Simulation summary

orthorhombic LaSn (Cmcm, No. 63) was studied in r2SCAN meta-GGA, where its intrinsic resistivity at 300 K equals 60.8 micro-ohm cm.
Within DFT (PBEsol), LiMgGe (F-43m) (wavelength: 300, thickness: 10) is found to have a reflectance difference between polarizations at 300 nm of 0 points.